Calculated properties

PBEsol predicts that TaNiAl2 (P4/mmm) has a density of states N(E) averaged over approximately EF ± 0.2 eV of 0.459 states/eV per atom, an average electron speed at the Fermi level of 4.173 10⁵ m/s, a Voigt–Reuss–Hill shear modulus of 87.06 GPa, an E_Hill of 223.2 GPa, an elastic tensor component C11 of 301.4 GPa and an elastic tensor component C12 of 91.24 GPa.
vdW-DF-C09 gives VMoSi4 (C2/m) a density of states N(E) averaged over approximately EF ± 0.2 eV of 0.351 states/eV per atom.
r2SCAN-L predicts that Sc2S (P4/nmm) ((100) biaxial strain, ε∥ = +1.5%, ε⊥ = 0) has a density of states N(E) averaged over approximately EF ± 0.2 eV of 0.795 states/eV per atom, a strain energy Es of 4.104 meV/atom and an average in-plane stress (σxx + σyy)/2 (tensile > 0) of 2.403 GPa.
MS-PBEl gives La2Sc2Sn2N (I4/mmm) a density of states N(E) averaged over approximately EF ± 0.2 eV of 0.793 states/eV per atom.
r2SCAN predicts that Ca3MgCu2 (P4/mmm) (+1% biaxial strain in the (100) plane, other dimensions held) has a density of states N(E) averaged over approximately EF ± 0.2 eV of 0.793 states/eV per atom.
HSE06 gives TiNbWAg (Pmmm) a density of states N(E) averaged over approximately EF ± 0.2 eV of 0.740 states/eV per atom and an average electron speed at the Fermi level of 3.980 10⁵ m/s.
HISS+SOC gives LuRu3B (Pm-3m) (in the HfRu3B lattice) a density of states N(E) averaged over approximately EF ± 0.2 eV of 0.593 states/eV per atom.
AM05 gives VAu (P4/nmm) a density of states N(E) averaged over approximately EF ± 0.2 eV of 1.172 states/eV per atom, a spin polarization near the Fermi level of 11.92 % and a largest atomic spin magnetic moment of 0.412 Bohr magnetons.
vdW-DF-cx predicts that Y2ZnIn (Fm-3m) (+1.5% (110) biaxial strain) has a density of states N(E) averaged over approximately EF ± 0.2 eV of 0.759 states/eV per atom and an average electron speed at the Fermi level of 3.152 10⁵ m/s.
LDA predicts that ZrVZn (P4/nmm) (at 2.5 GPa) has a density of states N(E) averaged over approximately EF ± 0.2 eV of 0.905 states/eV per atom.
r2SCAN predicts that Hf2PdIr (Fm-3m) has a density of states N(E) averaged over approximately EF ± 0.2 eV of 0.739 states/eV per atom.
LAK predicts that B2 NiMn (Pm-3m) (+4.5% uniaxial strain along [001]) has a density of states N(E) averaged over approximately EF ± 0.2 eV of 0.396 states/eV per atom, an average electron speed at the Fermi level of 4.895 10⁵ m/s, a spin polarization near the Fermi level of -24.05 %, a largest atomic spin magnetic moment of 3.907 Bohr magnetons, a strain energy Es of 10.19 meV/atom and a uniaxial stress σ (positive in tension) of 4.575 GPa.
PBEsol gives TiCoSi (P6_3mc) a density of states N(E) averaged over approximately EF ± 0.2 eV of 0.928 states/eV per atom, a Voigt–Reuss–Hill shear modulus of 83.41 GPa, an E_Hill of 217.2 GPa, an elastic tensor component C11 of 335.3 GPa, an elastic tensor component C12 of 155.9 GPa and an elastic tensor component C13 of 122.0 GPa.
LDA predicts that Nb5Cr (Cmmm) has a density of states N(E) averaged over approximately EF ± 0.2 eV of 1.244 states/eV per atom.
BLYP predicts that MgTiPtZn (F-43m) has a density of states N(E) averaged over approximately EF ± 0.2 eV of 0.508 states/eV per atom and an average electron speed at the Fermi level of 2.980 10⁵ m/s.
HISS gives RuNiMgGa (F-43m) (in the RuNiZnGa lattice) a density of states N(E) averaged over approximately EF ± 0.2 eV of 0.248 states/eV per atom and a largest atomic spin magnetic moment of 0.065 Bohr magnetons.
PBEsol gives TaMoVCrC2 (P4mm) (uniaxial strain ε = +1% along [110]) a density of states N(E) averaged over approximately EF ± 0.2 eV of 0.521 states/eV per atom, a strain energy Es of 1.978 meV/atom and a uniaxial stress σ (positive in tension) of 5.740 GPa.
optB88-vdW predicts that Al2Ga2NAs3 (Pmm2) has a density of states N(E) averaged over approximately EF ± 0.2 eV of 0.036 states/eV per atom.
optB86b-vdW predicts that Cu3AsS4 (P-43m) (+3% (111) biaxial strain) has a density of states N(E) averaged over approximately EF ± 0.2 eV of 0.410 states/eV per atom.
WC gives Mg2La2Pd (I4/mmm) (in the Mg2Sc2Pd lattice) (remark: doubtful) a density of states N(E) averaged over approximately EF ± 0.2 eV of 0.875 states/eV per atom.
MS-PBEl gives Zr2Hf3Ir (R-3m) (on the lattice of Zr2Ti3Ir) a density of states N(E) averaged over approximately EF ± 0.2 eV of 0.783 states/eV per atom.
r2SCAN gives ordered SrRhGe0.5Si0.5 (P4mm) a density of states N(E) averaged over approximately EF ± 0.2 eV of 0.494 states/eV per atom, a Drude plasma energy ħω_p averaged over directions of 3.395 eV, an ωp (basal plane) of 3.183 eV, a c-axis Drude plasma frequency of 3.782 eV, a product of resistivity and electron mean free path, averaged over directions of 21.68 10⁻¹⁶ Ω m² and a product of resistivity and electron mean free path in the ab plane of 23.93 10⁻¹⁶ Ω m².
vdW-DF-C09 predicts that Ba4Au (Pm-3m) has a density of states N(E) averaged over approximately EF ± 0.2 eV of 0.665 states/eV per atom.
SOGGA gives ordered Ca2Pd2Zn0.5Hg0.5 (C2/m) a density of states N(E) averaged over approximately EF ± 0.2 eV of 0.415 states/eV per atom.
LDA predicts that Ta5W (P-3m1) has a density of states N(E) averaged over approximately EF ± 0.2 eV of 1.149 states/eV per atom.
PBEsol gives CaYIr2Ga (Imm2) a density of states N(E) averaged over approximately EF ± 0.2 eV of 0.537 states/eV per atom, a Voigt–Reuss–Hill shear modulus of 45.44 GPa, an E_Hill of 120.9 GPa, a Poisson's ratio (Voigt–Reuss–Hill average) of 0.330, a longitudinal sound speed in the polycrystalline material of 4.271 km s⁻¹ and a transverse elastic wave velocity in the polycrystal of 2.151 km s⁻¹.
r2SCAN+SOC predicts that YCoAl2 (Cmcm) (uniaxial strain ε = +1.5% along [100]) has a density of states N(E) averaged over approximately EF ± 0.2 eV of 0.727 states/eV per atom, a strain energy Es of 1.595 meV/atom and a uniaxial stress σ (positive in tension) of 1.849 GPa.
PBEsol gives BaIrRhO6 (P312) (+1% uniaxial strain along [0001], other dimensions held) a density of states N(E) averaged over approximately EF ± 0.2 eV of 0.671 states/eV per atom, a strain energy Es of 0.407 meV/atom and a uniaxial stress σ (positive in tension) of 0.894 GPa.
optB86b-vdW predicts that HfNiCuIn (F-43m) (-1% (001) biaxial strain) has a density of states N(E) averaged over approximately EF ± 0.2 eV of 0.427 states/eV per atom, an average electron speed at the Fermi level of 4.358 10⁵ m/s, a strain energy Es of 1.141 meV/atom and an average in-plane stress (σxx + σyy)/2 (tensile > 0) of -1.344 GPa.
LDA gives Y3Ru2Cd (P4/mmm) a density of states N(E) averaged over approximately EF ± 0.2 eV of 0.654 states/eV per atom.
PBEsol gives rhombohedral Bi (uniaxial strain ε = -1.5% along [1-100]) a density of states N(E) averaged over approximately EF ± 0.2 eV of 0.109 states/eV per atom, a strain energy Es of 1.281 meV/atom and a uniaxial stress σ (positive in tension) of -0.748 GPa.
r2SCAN+SOC predicts that Cd7Sn (Fm-3m) (on the lattice of Ag7Sn) has a density of states N(E) averaged over approximately EF ± 0.2 eV of 0.284 states/eV per atom.